Calculations on the gas-phase dissociative electron attachment e⁻ + SnCl3(OEt) → SnCl3⁻ + OEt with ωB97M-V//ωB97X-D3(BJ) (remark: not checked against measurements; a structure keeps a stray imaginary mode) yield a thermodynamic threshold energy at 0 K of -1.06 eV. Calculations on cyclo[CH(CH3)CH2CH2CH2CH2] adsorbed on Si-terminated ZrSi2(021) (axes c < a < b) with rev-vdW-DF2 (remark: this method missed its lab check on binding energies) yield a free energy of adsorption with harmonic vibrational contributions at 200 °C and 10 Pa of 0.71 eV, a free energy of adsorption with harmonic vibrational contributions at 300 °C and 10 Pa of 0.96 eV and a free energy of adsorption with harmonic vibrational contributions at 400 °C and 10 Pa of 1.20 eV. With ωB97M-V//ωB97X-D3(BJ), we obtain for gaseous AlH2(OH2)⁻ (in loosely held pieces, anion of: aquadihydridoaluminium) a multiplicity of the most stable spin state of 1. With r2SCAN+rVV10, we obtain for W6/Al(111) (lowest form found, unreacted with the surface) (remark: this method missed its lab check; rests on an intact structure that is metastable against reacting with the surface) an energy released per atom when isolated adatoms aggregate into the cluster (positive if exothermic) of 2.26 eV, an E_detach (one atom to an isolated adatom) of 2.99 eV, a formation energy per atom with respect to bulk metal of 2.44 eV, an energy released per atom on forming the adsorbed cluster from free gas-phase atoms (positive if exothermic) of 5.92 eV and a fragmentation energy, N → 3 + 3 atoms, both fragments adsorbed of 2.67 eV. With r2SCAN+rVV10, we obtain for single Ru atom on free-standing ML 1H-WSe2 with an in-plane Se divacancy, both vacancies in the top face at adjacent sites (where it lands from below) (remark: this method missed its lab check) a Δz from the sheet mid-plane (positive upward) of -2.79 angstrom. Calculations on the gas-phase reaction Al(N(CH3)2)2(EtCp) → Al(cyclo[C(CHCH3)CHCHCHCH])(N(CH3)2) + HN(CH3)2 with PBE0-D3(BJ) yield a magnitude of the imaginary vibrational wavenumber at the saddle point of 434 1/cm, a TS C···H distance (bond cleavage) of 1.656 angstrom, a TS Al···N distance (bond cleavage) of 1.961 angstrom and a N–H distance in the transition state, forming bond of 1.151 angstrom. Calculations on substitutional Mg at a site 3.0 Å below the Ru(10-10) surface with rev-vdW-DF2 yield a Mg height above the topmost atoms of the clean surface of -3.02 angstrom, an off-site relaxation distance of magnesium of 0.01 angstrom, a closest magnesium–ruthenium contact distance of 2.68 angstrom, a q_Bader(Mg) of 1.51 e and a maximum relaxation distance of any host atom of 0.06 angstrom. Calculations on a surface Si atom (bonded to O and 2 C, and to F of the adsorbate; 1.5 Å below the adsorbate-free surface's top heavy atom) beside reacted XeF2 (split into Xe (with no bond to the surface), F (on Si) and CH3F (with CH3 from the slab, with no bond to the surface)) on low-cristobalite SiO2 (101) facet carrying trimethylsilyloxy groups at 2.4/nm² and OH at 2.4/nm² (coverage 0.61 per nm²) with HSE06 ΔSCF on r2SCAN+rVV10 geometries (remark: its lab check passed, but had no case like this; one of several forms of this termination; other products may be lower) yield a Si 2p3/2 BE (vs. E_vac of the adsorbate-free surface, one-point calibration to experiment) of 106.94 eV and a Si 2p3/2 relative binding energy (substrate line set to zero) of -0.92 eV. Calculations on the tenth transition state in the aqueous cleavage of the Si-N bond of Si(NH2)3-NHSi(OH)3 (a cluster model of silicon nitride) by water (helped by H3PO4) (3 further explicit waters, etchant at 1 mol/L, associative path; at this point: Si-N breaks) with ωB97M-V/SMD//B3LYP-D4 yield a WBI(Si–N_leaving) of 0.10, a net atomic charge of the silicon centre from intrinsic atomic orbitals of 1.80 e and an IAO-derived partial atomic charge on the N being displaced of -1.03 e. With r2SCAN+rVV10//rev-vdW-DF2, we obtain for AlH3(N(CH3)3) adsorbed on Al-terminated θ-CuAl2(001) precovered with 1.1 acac per nm² (1.83 nm² cell, acac: acetylacetonate) (remark: the same calculation in rev-vdW-DF2 missed its lab check on clean surfaces; the clean surface's cell may differ in width) an adsorption energy difference from the bare surface (positive if weaker) of 0.14 eV. With DFT-r2SCAN, we obtain for an unsupported 1.78-nm-thick nanosheet with (10-10) faces, made of tantalum nitride (TaN) (P-6m2) (14 atomic layers, unlike faces with the top one Ta-terminated, 300 K, current along [0001]) (remark: not checked against measurements) a width-normalized ballistic conductance at ΔEF = -0.2 eV of 9.20 G₀/nm, a width-normalized ballistic conductance at ΔEF = -0.1 eV of 8.42 G₀/nm, a width-normalized ballistic conductance at ΔEF = +0.1 eV of 5.23 G₀/nm and a width-normalized ballistic conductance at ΔEF = +0.2 eV of 4.11 G₀/nm. With ωB97X-D3(BJ), we obtain for the gas-phase protolysis Ti(N(CH3)2)4 + HCl → Ti(N(CH3)2)3Cl + HN(CH3)2 a Ti–N bond distance (reacting bond, first reactant) of 1.90 angstrom, a Mayer bond order in reactant 1 of the Ti–N bond involved in the reaction of 0.96, a q(Ti) (Hirshfeld, reactant 1) of 0.51 e, a d(H–Cl) of the reacting bond in the second reactant of 1.28 angstrom and a MBO(H–Cl) for the reacting bond in the second reactant of 0.99. With DFT (LDA), we obtain for Pca2₁ ZrO2 with Zn on 3.12% and W on 3.12% of the cation sites (stress-free, one quasi-random Zr30ZnWO64 cell, single domain, axis 1 the long one and 3 along the polarization as counted from fluorite) (remark: not checked against measurements) a d33 of -3.4 pm/V, a d31 of -1.9 pm/V, a d32 of -2.8 pm/V, a d15 of -2.4 pm/V, a d24 of 9.0 pm/V and a d33,f piezo coefficient of a clamped thin film (c-axis direction) of -5.05 pm/V. Calculations on a neutral In atom on Al's site in H-covered AlN(0001) (H on three top atoms in four, 1.00 nm² cell) with rev-vdW-DF2//r2SCAN+rVV10 (remark: r2SCAN+rVV10 missed its lab check; includes a rearrangement of the surface) yield a segregation energy from the fifth atomic layer to the top atomic layer (a covered site) (negative if favourable) of -1.19 eV, a segregation energy from the fifth atomic layer to the top atomic layer (a threefold site) (negative if favourable) of -0.62 eV and a segregation energy from the fifth atomic layer to the third atomic layer (negative if favourable) of 0.02 eV. Calculations on D022 Al3Ta (I4/mmm) ((001) top surface, current along [100], single crystal with fully diffuse surfaces, D022 structure) with r2SCAN + a Boltzmann size-effect model (remark: not checked against measurements; its bulk resistivity comes from a calculation that missed its lab check) yield a ρ(295 K) of a square wire, w = h = 5 nm of 143 uOhm cm, a ρ(295 K) of a square wire, w = h = 10 nm of 85.2 uOhm cm and a ρ(295 K) of a square wire, w = h = 20 nm of 55.1 uOhm cm. With DFT-PBEsol, we obtain for In/F co-substituted rutile TiO2 (2 Ti-site In and 2 O-site F per 8 f.u.) (lowest arrangement found, stress-free, space group Amm2, the ideal rutile cell's axes a ≤ b) (remark: not checked against measurements) a lattice parameter a of 4.705 angstrom, a cell parameter along the b axis of 4.705 angstrom, a c of 3.048 angstrom, a unit-cell volume per formula unit (V/Z) of 33.67 Å³ and a max(abs(α − 90°), abs(β − 90°), abs(γ − 90°)) of 3.6 deg. With PBE0-D3(BJ)//ωB97X-D3(BJ), we obtain for the gas-phase reaction CH3CH2OH + SiH(NH2)3 → H2 + Si(NH2)3(OCH2CH3) (second reactant: a molecular model of a hydride on nitride; surface modeled: silicon nitride) (remark: not checked against measurements) a reaction enthalpy ΔHr (298 K) of -104.3 kJ mol⁻¹. Calculations on an In atom (with a share of the trapped electrons; neighbours O at 2.11, 2.21, 2.30 and 2.38 Å; nearest metal Zn at 2.86 Å; 1.42 Å from the defect) at an O vacancy holding one H (charge -1; as H on metal; the missing O was bonded to 1 In and 3 Zn; nearest metals In at 1.4 Å, Zn at 1.8 Å, Zn at 2.1 Å, Zn at 2.7 Å and Zn at 3.3 Å) in amorphous ternary oxide containing indium and zinc in a mole ratio of 1 to 3 with LAK on r2SCAN geometries (remark: such values missed their lab check, which had only other elements; a learned potential made the glass; it may ionize in a larger cell; metals trap two of the electrons, and in HSE06 such forms are almost never as stable as charge +1) yield a ¹¹⁵In NMR quadrupolar coupling parameter C_Q of 169 MHz and a quadrupolar asymmetry parameter ηQ of 0.38. Calculations on TiCl4 adsorbate on the clean (0001) surface of rhenium (coverage 0.95 per nm², intact) with vdW-DF2 (remark: the same calculation in r2SCAN+rVV10 missed its lab check) yield an adsorption energy (negative if bound) of -1.38 eV. With ωB97X-D3(BJ), we obtain for the gas-phase reaction Al(CH3CH(CH3)O)(CH3)2 + cyclo[NHSiH2NHSiH2] → Al(cyclo[NSiH2NHSiH2])(CH3)2 + CH3CH(CH3)OH (second reactant: a molecular model of a silazane ring of two Si; surface modeled: silicon nitride) (remark: a structure keeps a stray imaginary mode) a d(H–N) of the reacting bond in the second reactant of 1.00 angstrom and a MBO(H–N) for the reacting bond in the second reactant of 0.96. With rev-vdW-DF2, we obtain for the surface dissociation step CH3NC(CH3)NCH* + * → CH3NC(CH3)NC* + H* on Al/Ni-terminated NiAl(110) a TS C···H distance (bond cleavage) of 1.64 angstrom, an abs(ν_imag) at the TS, rigid slab of 764 1/cm, a net Bader charge on the adsorbate in the activated complex of -1.72 e and a ZPE difference between transition state and initial state of -0.14 eV. With dielectric-dependent range-separated hybrid r2SCAN, we obtain for Ta_Mo with an adjacent S vacancy in freestanding single-layer 2H-MoS2 an equilibrium charge state at midgap of -1 e, a most positive thermodynamically stable charge of 1 e and a most negative stable charge state of -1 e. With HSE06 on r2SCAN+rVV10 geometries, we obtain for a free-standing (111) film of 2 cation layers cut from cubic (Fm-3m) ZrO2 (bare, held to its symmetry) (remark: not checked against measurements; keeps its phase only while its symmetry is held; the k-mesh can miss a band edge) an EA (bulk band edge, mean of both faces) of 2.72 eV. With RPBE//r2SCAN+rVV10, we obtain for the removal of one surface atom as SiCl4(g) on originally adsorbate-free β-Si3N4(10-10) with 4.5 × 10¹⁴ N atoms/cm² each replaced by 3 Cl (1.32 nm² cell) (remark: not checked against measurements; a rebuilt layer, which a real surface needn't reach; an upper bound) an E_removal (easiest site found, any ligands from the surface) of 2.97 eV. Calculations on substitutional N at one Se site next to a vacant Se site in the same Se plane of freestanding single-layer 2H-WSe2 with rev-vdW-DF2 (remark: not checked against measurements) yield a binding energy of the complex (neutral defects, energy released on pairing) of 0.04 eV. Calculations on the reaction WF3(OH)(g) + e⁻ → WF3(g) + OH⁺(g) + 2e⁻ with ωB97M-V//ωB97X-D3(BJ) (remark: not checked against measurements; a ground state's spin is unsure) yield a thermodynamic threshold energy at 0 K of 17.60 eV. Calculations on the cleavage of the Si–O bond by H2SO4 in water for the Si(OH)2F-OSiH3 cluster model of SiO2 (3 further explicit waters, etchant at 1 mol/L, its parts already together, associative path) with r2SCAN-D4/SMD//B3LYP-D4 (remark: this method missed its lab check) yield a Gibbs free energy of the reactant complex relative to the separated reactants at 25 °C of 18.8 kJ mol⁻¹, a ΔG‡(TS1) vs. separated reactants (Si–O formation, 25 °C) of 44.6 kJ mol⁻¹, a Gibbs free energy of the first intermediate (adduct) relative to the separated reactants at 25 °C of 40.8 kJ mol⁻¹, a relative free energy of the second transition structure (H transfer) at 25 °C, with the sum of the isolated reactants set to zero of 61.3 kJ mol⁻¹, a Gibbs free energy change from the separated reactants to the second intermediate, an adduct, at 25 °C of 65.4 kJ mol⁻¹ and a free energy of the third transition state (Si-O bond breaking) with respect to the isolated reactants at 25 °C of 67.2 kJ mol⁻¹. With rev-vdW-DF2//r2SCAN+rVV10, we obtain for the etch step (*Si)2SiCl2 + HCl(g) → (*Si)SiCl3 + *SiH (HCl breaking the Si-Si back bond; once the site has reacted with 1 HCl) on (2×1)-reconstructed Si(100) carrying one Cl on every dimer atom (1.18 nm² cell) (remark: r2SCAN+rVV10 missed its lab check on barriers; includes the strain of a crowded layer) an intrinsic barrier from the adsorbed state of 1.59 eV, a transition state energy with respect to the separated reactants of 1.42 eV, a reverse barrier of 1.92 eV and a largest cumulative energy rise between any state and a later one on the reaction pathway of 1.59 eV. With DFT-r2SCAN, we obtain for interstitial H in IrAl (Pm-3m) (most stable site, H next to 2 Ir and 4 Al, H taken from H2 gas) (remark: not checked against measurements; the real crystal is probably full of vacancies, unlike this ideal one) a dissolution energy neglecting zero-point vibrations of 1.71 eV and a solution energy E_sol including zero-point energy of 1.77 eV. With r2SCAN+rVV10, we obtain for a free-standing (110) film of 8 cation layers cut from polar orthorhombic (Pca21) HfO2 (polar axis c, with 1 H2O taken up on each face per 36 Å² cell) (remark: not checked against measurements; sensitive to the arrangement of H; the k-mesh can miss a band edge) an ionisation energy I (mean of top and bottom faces) of 6.29 eV, a depth of the conduction band minimum below the vacuum level, averaged over both faces of 1.58 eV and a theoretical energy gap (counting any surface states) of 4.70 eV. With HSE06 on r2SCAN+rVV10 geometries, we obtain for a 5-layer stack of BN in Ab Bc Ab Ca Ab stacking (sites lettered from the bottom, anions in capitals) (remark: not checked against measurements) a theoretical energy gap of 5.55 eV. With LAK on r2SCAN geometries, we obtain for a Zn atom (bonded to 5 O at 2.03 to 2.18 Å) in a-InGaZnO4 (cooling rate 3 K/ps) (defect-free, quenched sample 8) (remark: such values missed their lab check; a learned potential made the glass) a nuclear quadrupole coupling constant C_Q of ⁶⁷Zn of 23.0 MHz.